First-principles data

Task: estimate the HSE result for a Ba₃IrMn₂O₉(101̄4) slab (space group #166) (top layer 2 O, then Ba, from the bulk band edges).
Answer: conduction band minimum below the vacuum level 3.50 eV

Task: estimate the r2SCAN+U result for a CrF₇Pb₂(011) slab (space group #14) (top layer F, then F, F, Cr, F, Pb and F, from the bulk band edges).
Answer: conduction band minimum below the vacuum level 3.66 eV